DFT results

[r2SCAN on HSE06 geometries] wurtzite AlN (P63mc), Si on Al's site next to a vacancy of N, charge -3, spin 1/2, about Cs symmetry, nucleus: Al with 3 N at 1.91 to 1.93 Å and 1 Si at 2.33 Å, 2.33 Å from the atom with the most spin, mean of 2 alike: e²qQ/h of ²⁷Al = -7.25 MHz, site spin magnetisation (Voronoi-cell integration) = 0.099 electrons